Calculated properties

IrSi(011) slab with one P atom substituted at the Ir site 3.5 Å below its Si-terminated surface, axes chosen so that b < a < c
functional: RPBE on rescaled rev-vdW-DF2 geometries
remark: the same calculation in rev-vdW-DF2 missed its lab check on pure metals; a whole plane shifted sideways, so it may depend on the slab's size
ΔE_sub (P from PH3(g) − 3/2 H2(g), Ir to Ir(s)): 2.00 eV

I in place of one Ta atom 2.2 Å below the Ta(110) surface
functional: rev-vdW-DF2
remark: this method missed its lab check on pure metals
E_sub (I from HI(g) − ½H2(g), Ta to Ta(s)): 2.29 eV
segregation energy E_seg with respect to the same type of site at a depth of 4.6 Å (negative if this site is favoured): 0.63 eV

Pd(100) with one Pd atom 1.9 Å below the surface replaced by Al
functional: RPBE on rescaled rev-vdW-DF2 geometries
remark: the same calculation in rev-vdW-DF2 missed its lab check on pure metals
Al-for-Pd substitution energy vs. solid aluminum and palladium: -2.88 eV
segregation energy E_seg with respect to the same type of site at a depth of 3.9 Å (negative if this site is favoured): -0.11 eV

single Ag-for-Al substitution in the surface plane of Al3Sc(111) with mixed Al/Sc termination
functional: RPBE on rescaled rev-vdW-DF2 geometries
remark: the same calculation in rev-vdW-DF2 missed its lab check on pure metals
Ag-for-Al substitution energy vs. solid silver and aluminum: 0.36 eV
segregation energy E_seg with respect to the same type of site at a depth of 4.9 Å (negative if this site is favoured): 0.05 eV

substitutional I at the Si site 2.5 Å below the Ni/Si-terminated NiSi(111) surface, axes chosen so that b < a < c
functional: r²SCAN+rVV10 on rescaled rev-vdW-DF2 geometries
remark: the same calculation in rev-vdW-DF2 missed its lab check on pure metals
E_sub (I from HI(g) − ½H2(g), Si to Si(s)): 3.52 eV
segregation energy E_seg with respect to the same type of site at a depth of 4.9 Å (negative if this site is favoured): -0.25 eV

single N-for-Si substitution in the terminating Si plane of NiSi2(111), nitrogen relaxes away from the ideal site
functional: r²SCAN+rVV10 on rescaled rev-vdW-DF2 geometries
remark: the same calculation in rev-vdW-DF2 missed its lab check on pure metals
ΔE_sub (N from NH3(g) − 3/2 H2(g), Si to Si(s)): 3.08 eV
segregation energy E_seg with respect to the same type of site at a depth of 4.6 Å (negative if this site is favoured): -0.24 eV

In replacing one Ni atom in the topmost atomic layer of the Ni-terminated (100) surface of δ-Ni2Si, b < a < c setting, In relaxes off-site
functional: r²SCAN+rVV10 on rescaled rev-vdW-DF2 geometries
remark: the same calculation in rev-vdW-DF2 missed its lab check on pure metals; the clean slab may be magnetic
In_Ni defect formation energy with chemical potentials from gas-phase InH3 minus 3/2 H2 for In and the ferromagnetic elemental solid for Ni: -2.38 eV

Al3Ti(110) slab with one Mg atom substituted at the Ti site 1.3 Å below its Al-terminated surface
functional: RPBE on rescaled rev-vdW-DF2 geometries
remark: the same calculation in rev-vdW-DF2 missed its lab check on pure metals
Mg-for-Ti substitution energy vs. solid magnesium and titanium: 1.52 eV
segregation energy E_seg with respect to the same type of site at a depth of 4.0 Å (negative if this site is favoured): 0.04 eV

Rh(111) with one Rh atom 2.2 Å below the surface replaced by I
functional: rev-vdW-DF2
remark: this method missed its lab check on pure metals
E_sub (I from HI(g) − ½H2(g), Rh to Rh(s)): 2.09 eV
segregation energy E_seg with respect to the same type of site at a depth of 4.3 Å (negative if this site is favoured): -0.15 eV

substitutional W at the Ti site 5.1 Å below the Si/Ti-terminated Ti5Si3(0001) surface
functional: rev-vdW-DF2
remark: this method missed its lab check on pure metals
W-for-Ti substitution energy vs. solid tungsten and titanium: 1.02 eV

Nb_Si defect in the first atomic layer of Si-terminated t-MoSi2(112)
functional: RPBE on rescaled rev-vdW-DF2 geometries
remark: the same calculation in rev-vdW-DF2 missed its lab check on pure metals
Nb-for-Si substitution energy vs. solid niobium and silicon: 1.09 eV
segregation energy E_seg with respect to the same type of site at a depth of 4.4 Å (negative if this site is favoured): -0.45 eV

Ge in place of one Al atom in the top plane of the Al-terminated NiAl(100) surface
functional: r²SCAN+rVV10 on rescaled rev-vdW-DF2 geometries
remark: the same calculation in rev-vdW-DF2 missed its lab check on pure metals; the clean slab may be magnetic
Ge-for-Al substitution energy vs. solid germanium and aluminum: 0.24 eV

Cu_Rh substitutional defect 0.8 Å beneath the Si-terminated MnP-type RhSi(011) surface, axes chosen so that b < a < c
functional: r²SCAN+rVV10 on rescaled rev-vdW-DF2 geometries
remark: the same calculation in rev-vdW-DF2 missed its lab check on pure metals
Cu-for-Rh substitution energy vs. solid copper and rhodium: 1.26 eV
segregation energy E_seg with respect to the same type of site at a depth of 3.3 Å (negative if this site is favoured): -0.32 eV

N_Al defect 4.2 Å beneath the Al/Ru-terminated (110) surface of RuAl, nitrogen relaxes away from the ideal site
functional: BEEF-vdW on rescaled rev-vdW-DF2 geometries
remark: the same calculation in rev-vdW-DF2 missed its lab check on pure metals
ΔE_sub (N from NH3(g) − 3/2 H2(g), Al to Al(s)): 4.72 eV

single Sn-for-Al substitution in the terminating Al plane of Al3Ta(110)
functional: RPBE on rescaled rev-vdW-DF2 geometries
remark: the same calculation in rev-vdW-DF2 missed its lab check on pure metals
E_sub (Sn replacing Al, solid α-Sn and solid Al references): -0.01 eV
segregation energy E_seg with respect to the same type of site at a depth of 5.3 Å (negative if this site is favoured): -1.21 eV

Ti incorporated at one Si lattice site in the surface plane of CoSi(100) with mixed Co–Si termination
functional: RPBE on rescaled rev-vdW-DF2 geometries
remark: the same calculation in rev-vdW-DF2 missed its lab check on pure metals; the clean slab may be magnetic
Ti-for-Si substitution energy vs. solid titanium and silicon: 0.20 eV

Ir(111) with one Ir atom 2.2 Å below the surface replaced by Al
functional: BEEF-vdW on rescaled rev-vdW-DF2 geometries
remark: the same calculation in rev-vdW-DF2 missed its lab check on pure metals
Al-for-Ir substitution energy vs. solid aluminum and iridium: -1.86 eV
segregation energy E_seg with respect to the same type of site at a depth of 4.4 Å (negative if this site is favoured): -0.54 eV

O in place of one Ti atom 1.3 Å below the Si-terminated C49-TiSi2(021) surface, axes a < c < b, O relaxes off the site
functional: RPBE on rescaled rev-vdW-DF2 geometries
remark: the same calculation in rev-vdW-DF2 missed its lab check on pure metals; the real surface would probably be partly covered by its own adatoms
E_sub (O from H2O(g) − H2(g), Ti to Ti(s)): 2.07 eV
segregation energy E_seg with respect to the same type of site at a depth of 4.5 Å (negative if this site is favoured): -1.64 eV

Ni(100) (FM state) with Cu on one Ni site 5.2 Å deep
functional: RPBE on rescaled rev-vdW-DF2 geometries
remark: the same calculation in rev-vdW-DF2 missed its lab check on pure metals
substitution energy of Cu for Ni relative to solid Cu and ferromagnetic bulk Ni: 0.15 eV

NbSi2(10-12) slab with one O atom substituted at the Nb site 1.2 Å below its Si-terminated surface, oxygen relaxes away from the ideal site
functional: BEEF-vdW on rescaled rev-vdW-DF2 geometries
remark: the same calculation in rev-vdW-DF2 missed its lab check on pure metals
E_sub (O from H2O(g) − H2(g), Nb to Nb(s)): 1.70 eV
segregation energy E_seg with respect to the same type of site at a depth of 4.1 Å (negative if this site is favoured): -2.69 eV

Ti in place of one W atom 3.1 Å below the W(100) surface
functional: BEEF-vdW on rescaled rev-vdW-DF2 geometries
remark: the same calculation in rev-vdW-DF2 missed its lab check on pure metals
Ti-for-W substitution energy vs. solid titanium and tungsten: -0.71 eV
segregation energy E_seg with respect to the same type of site at a depth of 4.6 Å (negative if this site is favoured): -0.28 eV

F_Si in Mo3Si(110) (Si termination, depth 3.2 Å)
functional: rev-vdW-DF2
remark: this method missed its lab check on pure metals
E_sub (F from HF(g) − ½H2(g), Si to Si(s)): 4.76 eV

S substituting for one Si atom at a depth of 4.4 Å in Si-terminated tetragonal WSi2(112)
functional: r²SCAN+rVV10 on rescaled rev-vdW-DF2 geometries
remark: the same calculation in rev-vdW-DF2 missed its lab check on pure metals
E_sub (S from H2S(g) − H2(g), Si to Si(s)): 1.22 eV

Hf in place of one Cu atom 1.2 Å below the Cu(110) surface
functional: rev-vdW-DF2
remark: this method missed its lab check on pure metals
Hf-for-Cu substitution energy vs. solid hafnium and copper: 0.03 eV
segregation energy E_seg with respect to the same type of site at a depth of 3.7 Å (negative if this site is favoured): -0.27 eV

Mo(100) with one Mo atom 4.6 Å below the surface replaced by F, fluorine relaxes away from the ideal site
functional: r²SCAN+rVV10 on rescaled rev-vdW-DF2 geometries
remark: the same calculation in rev-vdW-DF2 missed its lab check on pure metals
E_sub (F from HF(g) − ½H2(g), Mo to Mo(s)): 4.14 eV

Cl in place of one Pt atom 4.0 Å below the Si-terminated PtSi(011) surface, axes b < a < c, Cl relaxes off the site
functional: rev-vdW-DF2
remark: this method missed its lab check on pure metals; metastable, as a structure with a displaced host atom lies lower
E_sub (Cl from HCl(g) − ½H2(g), Pt to Pt(s)): 4.42 eV

Mg in place of one Pt atom in the top plane of the Pt(111) surface
functional: r²SCAN+rVV10 on rescaled rev-vdW-DF2 geometries
remark: the same calculation in rev-vdW-DF2 missed its lab check on pure metals
Mg-for-Pt substitution energy vs. solid magnesium and platinum: -2.49 eV
segregation energy E_seg with respect to the same type of site at a depth of 4.6 Å (negative if this site is favoured): 0.20 eV

TaSi2(10-12) slab with one Sb atom substituted at the Ta site 0.8 Å below its Si-terminated surface, antimony relaxes away from the ideal site
functional: r²SCAN+rVV10 on rescaled rev-vdW-DF2 geometries
remark: the same calculation in rev-vdW-DF2 missed its lab check on pure metals; metastable, as the impurity lies lower away from the site
ΔE_sub (Sb from SbH3(g) − 3/2 H2(g), Ta to Ta(s)): 0.54 eV

Al-terminated θ-CuAl2(001) with one Cu atom 3.5 Å below the surface replaced by B
functional: rev-vdW-DF2
remark: this method missed its lab check on pure metals
ΔE_sub (B from BH3(g) − 3/2 H2(g), Cu to Cu(s)): 0.46 eV

Cl_Co defect 3.8 Å beneath the Co/Si-terminated (110) surface of CoSi2
functional: r²SCAN+rVV10 on rescaled rev-vdW-DF2 geometries
remark: the same calculation in rev-vdW-DF2 missed its lab check on pure metals
energy to replace cobalt with chlorine, using ferromagnetic solid cobalt and gas-phase HCl minus ½ H2 as reservoirs: 3.91 eV

substitutional Sb at the Ir site 2.3 Å below the Al/Ir-terminated IrAl(110) surface
functional: BEEF-vdW on rescaled rev-vdW-DF2 geometries
remark: the same calculation in rev-vdW-DF2 missed its lab check on pure metals
ΔE_sub (Sb from SbH3(g) − 3/2 H2(g), Ir to Ir(s)): 2.18 eV
segregation energy E_seg with respect to the same type of site at a depth of 4.4 Å (negative if this site is favoured): -1.22 eV

Zn_Al defect 2.1 Å beneath the Al/Co-terminated (110) surface of CoAl
functional: r²SCAN+rVV10 on rescaled rev-vdW-DF2 geometries
remark: the same calculation in rev-vdW-DF2 missed its lab check on pure metals; the slab may have a lower magnetic state; run without spin, though it may be magnetic
Zn-for-Al substitution energy vs. solid zinc and aluminum: 1.37 eV
segregation energy E_seg with respect to the same type of site at a depth of 4.1 Å (negative if this site is favoured): 0.09 eV